Calculated properties

- Ni4InSi in Pmc2_1, orthorhombic: DFT-r2SCAN width of hyperbolic range 0.00 eV, mean interband ε2 from 800 to 2500 nm 51
- HoPd2Sn in Fm-3m, cubic: DFT-r2SCAN mean Bader charge (Ho) 1.63 e, mean Bader charge (Pd) -0.84 e, mean Bader charge (Sn) 0.05 e
- Sr4CaYCu4Co2O14 in C2/m, monoclinic: r2SCAN+U net moment 0.30 μB per atom
- Zr3Ti2Ga3 in P6_3/mcm, hexagonal: DFT-r2SCAN computed band gap 0.00 eV
- Ba2CaPt2 in P4/mbm, tetragonal: DFT-r2SCAN plasma frequency 1.63 eV, rms Fermi velocity 3.75 ×10⁵ m/s, resistivity times mean free path 76.5 ×10⁻¹⁶ Ω m², lowest plasma frequency 1.27 eV, highest plasma frequency 1.78 eV, resistivity times mean free path along best axis 64.9 ×10⁻¹⁶ Ω m²
- Pd3GeAs in Pmc2_1, orthorhombic: DFT-r2SCAN interband ε2 (0.5 eV) 68, interband ε2 (0.75 eV) 58, interband ε2 (1 eV) 39, interband ε2 (1.25 eV) 34, interband ε2 (1.5 eV) 23, interband ε2 (2 eV) 17
- MnAlF5 in Cmcm: r2SCAN+U shifted to the HSE06 gap refractive index at long wavelengths 1.42, electronic permittivity 2.01, refractive index at 589 nm 1.42, birefringence at long wavelengths 0.012, birefringence at 589 nm 0.013, Abbe number 100
- RbCaIBr2 in P4mm, tetragonal: r2SCAN+rVV10 energy of formation -2.04 eV per atom